Formula & Symmetry & System & Method & Calculated band gap [eV] \\
\hline
carbon ditelluride & Pnma, orthorhombic & - & HSE06+D3 & 1.61 \\
Sn2Ge3Te5 & Immm & - & PBEsol & 0.00 \\
Ga4AlInN6 & Cmmm, orthorhombic & -0.8% uniaxial strain along [001] & r²SCAN & 0.64 \\
LiVTe2 & P63/mmc, hexagonal & - & HSE06 & 0.64 \\
Hf3ZrO8 & Amm2 & +3% biaxial strain in the (001) plane & GW (G0W0 from HSE06) & 5.96 \\
WPtNi2Ge2 & P4mm, tetragonal & - & HSE06 & 0.00 \\
CuFe2Si & Fm-3m, cubic & - & BEEF-vdW & 0.00 \\
PtAg6 & I4/mmm, tetragonal & on the lattice of NiAg6 & HISS & 0.00 \\